DFT results

With ωB97X-D3(BJ), we obtain for the gas-phase ligand exchange Ta((CH3)3CN)(N(CH3)2)3 + Al(CH3)2Cl → Ta((CH3)3CN)(N(CH3)2)2Cl + Al(N(CH3)2)(CH3)2 an internuclear separation of the reacting Ta–N bond in the first reactant of 2.00 Å, a BO_Mayer(Ta–N) of the reacting bond in reactant 1 of 1.06, a Hirshfeld charge q_Ta in reactant 1 of 0.67 e, an Al–Cl interatomic distance for the bond undergoing reaction in the second reactant of 2.11 Å, an Al–Cl Mayer bond order in the second reactant (reacting bond) of 1.14 and a Hirshfeld charge on Al in the second reactant of 0.58 e.